According to PET-OMat-S (machine-learned potential), Au5Ag3Sn8 (P-3m1) has a frequency of the lowest Γ-point optical mode (negative values denote imaginary frequencies) of 20.24 1/cm.

At the PBEsol level, rutile TiO2 (remark: doubtful) shows a frequency of the lowest Γ-point optical mode (negative values denote imaginary frequencies) of 83.69 1/cm.

At the r2SCAN level, InGa2N3 (I-4m2) (uniaxially strained by +2% along [001]) shows a frequency of the lowest Γ-point optical mode (negative values denote imaginary frequencies) of 125.3 1/cm.

According to PBE, InN (ε_biax = +2.4% in the (0001) plane) has a frequency of the lowest Γ-point optical mode (negative values denote imaginary frequencies) of 87.62 1/cm.

According to PBE+D3, Al2NP (R3m) (uniaxially strained by +1% along [11-20]) has a frequency of the lowest Γ-point optical mode (negative values denote imaginary frequencies) of 153.7 1/cm.

At the PBEsol level, Ruddlesden-Popper Sr2TiO4 (I4/mmm) (ε_biax = +1.5% in the (100) plane) shows a frequency of the lowest Γ-point optical mode (negative values denote imaginary frequencies) of 65.44 1/cm.

At the PET-OMat-S (machine-learned potential) level, RuSi2 (Fm-3m) (lattice parameters set to CoSi2 values) shows a frequency of the lowest Γ-point optical mode (negative values denote imaginary frequencies) of 385.3 1/cm.

At the PET-OMat-S (machine-learned potential) level, TiV2NbO8 (Pm) (remark: doubtful: it relaxed to a cell whose proportions differ from the given one's by over 8%) shows a frequency of the lowest Γ-point optical mode (negative values denote imaginary frequencies) of 29.77 1/cm.

At the SevenNet-l3i5 (machine-learned potential) level, Cr2MoO9 (Cmmm) shows a frequency of the lowest Γ-point optical mode (negative values denote imaginary frequencies) of -497.4 1/cm.

According to PBE, BaTiTe2H2 (Pmm2) (biaxially strained by +2.25% in the (100) plane, cell otherwise fixed) has a frequency of the lowest Γ-point optical mode (negative values denote imaginary frequencies) of 56.96 1/cm.

At the r²SCAN+D3(BJ) level, Bi2O3 (Fd-3m) shows a frequency of the lowest Γ-point optical mode (negative values denote imaginary frequencies) of 36.38 1/cm.

At the PBE level, CoAl3 (P4/mmm) shows a frequency of the lowest Γ-point optical mode (negative values denote imaginary frequencies) of 93.47 1/cm.

At the MACE-MPA-0 (machine-learned potential) level, La2FeAlO6 (P4/mmm) shows a frequency of the lowest Γ-point optical mode (negative values denote imaginary frequencies) of 47.76 1/cm.

According to PBE, hexagonal La2O3 has a frequency of the lowest Γ-point optical mode (negative values denote imaginary frequencies) of 98.66 1/cm.

At the GFN1-xTB (tight binding) level, Ga4P3Sb (Amm2) shows a frequency of the lowest Γ-point optical mode (negative values denote imaginary frequencies) of 36.98 1/cm.

At the PET-OMat-S (machine-learned potential) level, Ni2Sn (P6_3/mmc) shows a frequency of the lowest Γ-point optical mode (negative values denote imaginary frequencies) of 33.73 1/cm.